DFT results

Q: What does r2SCAN give for an O atom (bonded to 2 Ga and 1 Zn; 3.69 Å from the defect) at interstitial H (charge -1; as a hydroxyl; nearest metals Ga at 2.6 Å, Zn at 2.6 Å, Zn at 2.7 Å, In at 3.0 Å and Ga at 3.2 Å) in amorphous-phase InGaZnO4 (remark: such values missed their lab check; a learned potential made the glass; it may ionize in a larger cell; metals trap two of the electrons, and in HSE06 such forms are almost never as stable as charge +1; includes a lasting rearrangement of the glass)?
A: The ¹⁷O quadrupolar coupling constant C_Q is 4.94 MHz and the EFG asymmetry parameter η is 0.63.